compound	system	method	remark	result
O2(ads) → 2 O(ads) on Ru(10-15) covered with 5.9 C2H5 nm⁻²	1.35 nm² cell	rev-vdW-DF2	not checked against measurements; it may split as it lands; the layer rearranges into a lower form than its reference; the layer has a lower arrangement that the search missed; the search may have missed a lower arrangement of the layer	reaction energy (each species adsorbed separately) -3.47 eV
heavily selenium-doped GaAs (F-43m, 1.4×10²¹ dopant atoms/cm³ on 6.25% of the arsenic sites)	periodic array of neutral dopants, at the undoped r2SCAN lattice, no spin-orbit coupling	HSE06 on r²SCAN geometries	this method missed its lab check; the sampled k-points may miss some valleys	optical effective mass of the electrons 0.239 m_e; unscreened plasma energy 2.81 eV
gaseous CF3C≡CF	name: tetrafluoropropyne	r²SCAN-D4//ωB97X-D3(BJ)	this method's mean absolute error is over its lab check's limit	vertical ionization energy 11.62 eV; adiabatic electron affinity 1.05 eV
gaseous Nb(OH)2	name: dihydroxoniobium	ωB97M-V without VV10//ωB97X-D3(BJ)	-	dipole moment 0.07 D
CH3CH(C)NC(CH3)O(ads) on Co(0001)	-	rev-vdW-DF2	-	shortest bond from adsorbate C to surface Co 1.81 Å; shortest bond from adsorbate N to surface Co 1.94 Å; shortest bond from adsorbate O to surface Co 1.97 Å; longest C-C bond length within the adsorbate 1.52 Å; longest C-N bond length within the adsorbate 1.47 Å; C-O bond length within the adsorbate 1.29 Å
In2O3 with an amorphous structure	O atom (bonded to 4 In at 2.09 to 2.33 Å), defect-free, quenched sample 3	HSE06 on r²SCAN geometries	such values missed their lab check; a learned potential made the glass	quadrupole coupling C_Q of ¹⁷O -1.60 MHz
methyl-terminated amorphous SiO2 with residual OH (2.8 Si-CH3 and 1.4 OH per nm²), a model of SiOCH	inhibitor layer of methanesulfonic acid (bound by MeSO3H + OH* → CH3SO3* + H2O), 1.45 nm² cell	ωB97M-V//r²SCAN+rVV10	r2SCAN+rVV10 missed its lab check on layers' densities and losses; another form might fill its gaps; one patch of a glass that a learned potential made; the slab may have a lower form	saturation coverage (until sites run out or further molecules gain over 0.5 eV less than the first) 0.7 molecules per nm²
gaseous AlHEt2⁺	doublet, cation of: diethylhydridoaluminium	ωB97X-D3(BJ)	-	Hirshfeld charge on the Al atom 0.70 e; Hirshfeld charge on the lone H on the central Al -0.10 e; least positive Hirshfeld charge on one ethyl ligand 0.01 e; most positive Hirshfeld charge on one ethyl ligand 0.40 e; Hirshfeld spin population on the Al atom 0.14; Hirshfeld spin population on the lone H on the central Al 0.02